Computed values

orthorhombic AgCrGeSe3 (space group No. 63) / r2SCAN / E_hull 75 meV/atom / cohesive energy of the solid 3.38 eV per atom / ρ_calc 5.91 g cm⁻³
monoclinic C16H16Br2O4S2 (space group No. 15) / r2SCAN+rVV10 / EFG Vzz (S) 17.2 ×10²¹ V/m² / (Vxx − Vyy)/Vzz at the S site 0.56 / magnitude of the S quadrupole coupling constant 28.8 MHz / highest NQR transition frequency for S 15.1 MHz / EFG Vzz (Br) 80.2 ×10²¹ V/m² / (Vxx − Vyy)/Vzz at the Br site 0.05
quadruple perovskite Mn7O12Pr (space group No. 148) / r2SCAN+U / plasma frequency ωp 1.95 eV / rms electron group velocity at EF 3.84 ×10⁵ m/s / product of resistivity and mean free path 53.1 ×10⁻¹⁶ Ω m² / minimum plasma energy ħω_p 1.73 eV / ωp,max 2.06 eV / ρ × λ (best axis) 46.9 ×10⁻¹⁶ Ω m²
cubic AlTiZr2 (space group No. 225) / r2SCAN / 4d-projected local density of states at the Fermi level per eV per zirconium atom 1.03 / 3d-projected local density of states at the Fermi level per eV per titanium atom 0.46 / 3p-projected local density of states at the Fermi level per eV per aluminum atom 0.25
rhombohedral barium hexafluoroplumbate(IV) (BaPbF6) (space group No. 148) / r2SCAN / average net Bader charge per Ba atom 1.78 e / average net Bader charge per Pb atom 2.50 e / average net Bader charge per F atom -0.71 e
triclinic niobium(V) bromide (NbBr5) (space group No. 2) / r2SCAN+rVV10 / effective mass of holes at 9° to the a-axis 2.2 m0 / effective mass of holes at an angle of 20° to [110] 2.5 m0 / effective hole mass along a direction tilted 3° from the normal to the a–b plane 9.0 m0
CaLaCuAl7 (space group P4mm) / r2SCAN / position of the reflectivity dip 740 nm / reflectance at the dip 58 %
GdIr2B2 (space group Fddd) / r2SCAN / average interband dielectric loss factor ε″ over the 800–2500 nm band 18
Hf3Co2 (space group Immm) / r2SCAN / resistivity × MFP, worst axis 14.2 ×10⁻¹⁶ Ω m²
tetragonal Mn2O6V (space group No. 136) / r2SCAN+U shifted to the HSE06 gap / ordinary index no at 589 nm (E ⊥ c) 2.47 / nc(589 nm) 3.37
monoclinic P2SSe3Sn6 (space group No. 12) / r2SCAN+rVV10 / resistivity × MFP, worst axis 25.5 ×10⁻¹⁶ Ω m²
trigonal Ba3Li2O6Ta (space group No. 164) / r2SCAN / plasma frequency ωp 1.27 eV / rms electron group velocity at EF 2.92 ×10⁵ m/s / product of resistivity and mean free path 93.7 ×10⁻¹⁶ Ω m² / minimum plasma energy ħω_p 0.61 eV / ωp,max 1.49 eV / ρ × λ (best axis) 69.4 ×10⁻¹⁶ Ω m²